At the HSE06 hybrid DFT level, Br4Hf2N2Pt (space group C2/m) shows a computed least direct gap of 2.77 eV. According to r2SCAN meta-GGA, CaCd2Ge2 (space group I4/mmm) has a highest vibration at Γ, without the longitudinal shift of 224 cm⁻¹, a lowest optical vibration of 50 cm⁻¹ and a frequency of Ca in step with its own copies of 108 cm⁻¹. According to r2SCAN meta-GGA, OsTa (space group P4/mmm) has a density of 19.27 g/cm³, a cohesive energy of 8.34 eV/atom and a states at Fermi level of 0.798 per eV per atom. At the rev-vdW-DF2 level, Si2Se3Cl2 (space group Amm2) shows a volume of 26 Å³/atom.